DFT results

compound	symmetry	theory	remark	highest-frequency Γ mode without LO–TO splitting [cm⁻¹]
Al2TeS4	I4/m	r²SCAN	without LO-TO splitting	509
PdCrO4	Cmmm	r²SCAN	without LO-TO splitting	727